[HISS] CdZn3W4O16 (space group P2), under biaxial strain of +2% in the (100) plane, other dimensions fixed: computed Eg = 5.13 eV
[LDA] ZnIn2SnN4 (space group I-4): cell volume per atom = 14.1 Å3/atom
[TM] CdHg2Zn3S6 (space group P3m1): computed lowest direct bandgap = 0.442 eV
[r2SCAN] Pt2Mo-type VNi2 (space group Immm), +3% uniaxial strain along [001] (remark: without LO-TO splitting): highest-frequency Γ mode without LO–TO splitting = 275 cm⁻¹
[r2SCAN] Au4AgIn (space group C2/m), under uniaxial strain of +0.8% in the [001] direction: largest Ag–ligand distance in the first coordination shell = 3.006 angstrom, average Poisson strain = -0.357 %
[r2SCAN] Hf5Cd (space group P4/mmm), under uniaxial strain of +2% in the [100] direction (remark: without LO-TO splitting): highest-frequency Γ mode without LO–TO splitting = 144 cm⁻¹
[HISS] ordered BeS0.5Se0.5 (space group I-42d): computed Eg = 4.12 eV
[TASK] Ga4NAs2Sb (space group I-42m): harmonic mean of the directional hole effective masses = 0.203 m0
[PBEsol] Ag3VTe4 (space group P-43m), biaxial ε∥ = -2%, (110) plane: computed Eg = 0.41 eV
[HSE06] W2NiAl3 (space group R-3m) (remark: without LO-TO splitting): highest-frequency Γ mode without LO–TO splitting = 600 cm⁻¹
[PBEsol] MgCdZn2Te4 (space group Amm2): computed Eg = 1.13 eV
[LDA] CsNa2InCl6 (space group R3): computed lowest direct bandgap = 3.466 eV
[HISS+SOC] SrLa2S2F4 (space group I4/mmm), biaxial ε∥ = -0.5%, (001) plane: computed lowest direct bandgap = 3.029 eV, elastic strain energy = 0.461 meV per atom, average in-plane stress (tensile positive) = -0.825 GPa
[MACE-MPA-0 (machine-learned potential)] Mg2Zn2S3Te (space group Amm2), under uniaxial strain of -2.4% in the [010] direction: cell volume per atom = 23.8 Å3/atom
[r²SCAN+D4] LiLuC2O6 (space group R-3), under uniaxial strain of +2.4% in the [0001] direction: cell volume per atom = 10.5 Å3/atom
[PBEsol] CaCu2P4 (space group I4/mmm): cell volume per atom = 17.6 Å3/atom